Calculated properties

We ran HSE on a defect pair of an O interstitial and a Mg atom occupying a Si lattice site (O_i–Mg_Si) in 4H-silicon carbide (4H polytype, charge +1, spin 1/2, on the quasi-cubic site of Si, about C1 symmetry, nucleus: C with 4 Si at 1.87 to 1.90 Å, 2.85 Å from the atom with the most spin) and found that its ¹³C Fermi contact term a is 14.2 MHz, its axial component b of the carbon-13 hyperfine tensor (A∥ = a + 2b) is 7.44 MHz, its atomic spin population (Voronoi partitioning) is 0.066 electrons, its s-orbital spin population in the atom's PAW sphere is 0.003 electrons and its net p-electron spin within the atom's projector augmented-wave sphere is 0.040 electrons.
When a substitutional Tc dopant (Tc_C) in diamond (carbon) (charge +1, spin 1, about Td symmetry, nucleus: C with 4 C at 1.52 to 1.55 Å, 3.93 Å from the atom with the most spin, mean of 12 alike) is calculated with PBEsol on HSE06 geometries, the ¹³C Fermi contact term a is 1.47 MHz, the axial component b of the carbon-13 hyperfine tensor (A∥ = a + 2b) is 0.54 MHz and the atomic spin population (Voronoi partitioning) is 0.004 electrons.